First-principles data

Crystal	Symmetry	Theory	Result
triclinic K3TiO3(NH2)	P-1	r2SCAN	calculated energy gap 4.37 eV
monoclinic Rb2Tl2CdF6 (rubidium thallium cadmium fluoride)	C2/m	r2SCAN	electron effective mass 0.55 m0
monoclinic LaPuNI2Br	C2/m	HSE06	calculated energy gap 2.02 eV
monoclinic K5TeO6	C2/m	r2SCAN	NN Te–O separation 1.94 Å; NN K–O separation 2.62 Å
tetragonal Ba2Pt4InGe3 (barium platinum indium germanide)	P-4m2	r2SCAN	5p-projected electron count per In site in the occupied bands 2.0; normalized first moment of the occupied In 5p projected density of states about E_F -3.62 eV; 4s-projected electron count per Ge site in the occupied bands 1.6; normalized first moment of the occupied Ge 4s projected density of states about E_F -8.71 eV; 4p-projected electron count per Ge site in the occupied bands 3.0; normalized first moment of the occupied Ge 4p projected density of states about E_F -3.45 eV
rhombohedral RbPd2S3 (rubidium palladium sulfide)	R-3m	r2SCAN shifted to the HSE06 gap	long-wavelength refractive index 2.86; high-frequency dielectric constant ε_∞ 8.18; index of refraction n for 589 nm light 4.19; birefringence in the long-wavelength limit 0.650; birefringence value (Δn) at λ = 589 nm 1.927; direct absorption edge (α = 1 μm⁻¹) 1.87 eV
ZrPdAg	P63/mmc	r2SCAN	width of the hyperbolic frequency range 0.00 eV; average interband contribution to Im(ε) in the 800–2500 nm range 39
RbPb2IO6	P21/c	r2SCAN	5p-projected electron count per I site in the occupied bands 1.4; iodine 5p band centre (filled states only, valence band top at zero) -6.07 eV; 2p-projected electron count per O site in the occupied bands 5.0; oxygen 2p band centre (filled states only, valence band top at zero) -2.51 eV
tetragonal Ta-Fe-Ru compound Ta5FeRu4	P4/mmm	r2SCAN	NN Ta–Fe separation 2.65 Å; NN Ta–Ru separation 2.66 Å
monoclinic Y4SnTe2Se	P2/m	HSE06	calculated energy gap 0.00 eV
cubic Ca-Ag-Au compound CaAgAu4	F-43m	r2SCAN	N(E_F) 0.29 per eV per atom
hexagonal Er-Cu-Al compound ErCuAl	P-62m	r2SCAN	optical reflectivity R at 450 nm 54 %; optical reflectivity R at 550 nm 54 %; optical reflectivity R at 633 nm 54 %; optical reflectivity R at 650 nm 55 %
tetragonal Rh-Cu-Al compound Rh5CuAl4	P4/mmm	r2SCAN	rhodium 4d density of states at the Fermi energy per eV per rhodium atom 0.38; copper 3d density of states at the Fermi energy per eV per copper atom 0.33; aluminum 3p density of states at the Fermi energy per eV per aluminum atom 0.091
KZnPuO5	C2/c	r2SCAN	energy above the convex hull 97 meV/atom; cohesive energy of the solid 4.60 eV/atom; calculated density 5.71 g/cm3; formation energy with SOC -2.206 eV/atom
YMgPtCu	F-43m	r2SCAN	wavelength of the dip in reflectivity 420 nm; minimum reflectance of the dip 26 %
rhombohedral Sr-Pd-Au compound Sr3Pd7Au2	R-3m	r2SCAN	average volume of strontium atoms by Bader partitioning 18.0 Å^3; average volume of palladium atoms by Bader partitioning 20.4 Å^3; average volume of gold atoms by Bader partitioning 21.1 Å^3
trigonal TlNiAlF6 (thallium nickel aluminum fluoride)	P312	r2SCAN+U	electron effective mass 7.10 m0
rhombohedral Li2ZnCoF6 (lithium zinc cobalt fluoride)	R3	r2SCAN+U	unsigned quadrupole coupling constant (QCC) of Co 93.5 MHz; position of the highest-frequency peak in the cobalt NQR spectrum 20.0 MHz
trigonal Na2GeTeO6	P-31c	r2SCAN + SOC	spin-orbit-induced spin splitting in the valence band 0.00 meV; valence-band spin-splitting strength α_v 0.00 eV Å; spin-orbit-induced spin splitting in the conduction band 0.00 meV; spin-splitting coefficient α for conduction electrons 0.00 eV Å
(C8H12N2)(C2H2O4)	P-1	r2SCAN + SOC	spin-orbit-induced spin splitting in the valence band 0.00 meV; valence-band spin-splitting strength α_v 0.00 eV Å; spin-orbit-induced spin splitting in the conduction band 0.00 meV; spin-splitting coefficient α for conduction electrons 0.00 eV Å
Sc8As3PS3	R-3m	r2SCAN	scandium 3d density of states at the Fermi energy per eV per scandium atom 0.72; arsenic 4s density of states at the Fermi energy per eV per arsenic atom 0.002; arsenic 4p density of states at the Fermi energy per eV per arsenic atom 0.089; phosphorus 3p density of states at the Fermi energy per eV per phosphorus atom 0.031; sulfur 3p density of states at the Fermi energy per eV per sulfur atom 0.058
monoclinic Hf2PdGe2 (hafnium palladium germanide)	C2/m	r2SCAN	real dielectric function ε_1(633 nm) 5.0; imaginary part of the dielectric function at 633 nm 21
rhombohedral YAg(SO4)2	R-3	r2SCAN	zz component of the Ag electric-field-gradient tensor in its principal axis system 0.73 ×10²¹ V/m²; EFG asymmetry (Ag) 0.00; zz component of the Y electric-field-gradient tensor in its principal axis system -2.89 ×10²¹ V/m²; EFG asymmetry (Y) 0.00; zz component of the S electric-field-gradient tensor in its principal axis system -3.25 ×10²¹ V/m²; EFG asymmetry (S) 0.00
orthorhombic Ba3PdP4 (barium palladium phosphide)	Immm	r2SCAN+rVV10	optical reflectivity R at 450 nm 31 %; optical reflectivity R at 550 nm 32 %; optical reflectivity R at 633 nm 36 %; optical reflectivity R at 650 nm 37 %
La3Cu4Ag2	C2/m	r2SCAN	average volume of lanthanum atoms by Bader partitioning 23.1 Å^3; average volume of copper atoms by Bader partitioning 20.0 Å^3; average volume of silver atoms by Bader partitioning 24.8 Å^3
monoclinic Cu-In compound CuIn3	P2_1/m	r2SCAN	N(E_F) 0.39 per eV per atom
LiGaUBr6	P-31c	r2SCAN+U shifted to the HSE06 gap	n_o(589 nm) 2.04; real part of the refractive index for E ∥ c at 589 nm 2.05
C5H5Ag2Cl2NS	P21/c	r2SCAN+rVV10	effective mass of electrons in the layer plane 5.5 m0; electron density-of-states effective mass 5.3 m0; N_c at room temperature 3.1e+20 cm^-3; energy separation to the next conduction band 0.00 eV; hole eff. mass 11 m0; intralayer hole effective mass 9.0 m0
orthorhombic NdV2O6(IO3)	Pbcm	r2SCAN	5d-projected electron count per Nd site in the occupied bands 1.1; neodymium 5d band centre (filled states only, valence band top at zero) -2.95 eV; 3d-projected electron count per V site in the occupied bands 2.9; vanadium 3d band centre (filled states only, valence band top at zero) -3.18 eV; 5p-projected electron count per I site in the occupied bands 2.2; iodine 5p band centre (filled states only, valence band top at zero) -4.92 eV
cubic In3Te4 (indium telluride)	P-43m	r2SCAN+rVV10	5s-projected electron count per In site in the occupied bands 1.3; normalized first moment of the occupied In 5s projected density of states about E_F -6.78 eV; 5p-projected electron count per In site in the occupied bands 1.7; 5s-projected electron count per Te site in the occupied bands 1.7; normalized first moment of the occupied Te 5s projected density of states about E_F -12.36 eV; 5p-projected electron count per Te site in the occupied bands 4.3
SbF3	P4/nmm	r2SCAN shifted to the HSE06 gap + SOC	direct absorption edge (α = 1 μm⁻¹) 4.23 eV; calculated onset energy in excess of the band gap E_g 0.00 eV; direct absorption edge (α = 10 μm⁻¹) 4.67 eV; absorption coefficient at 589 nm from direct transitions 0.00 per μm; ideal solar cell efficiency for a 0.5 μm thick absorber with direct absorption only 0.0 %
orthorhombic Ba2Sc2O5 (barium scandium oxide)	Pnma	r2SCAN	V/N 16.3 Å^3/atom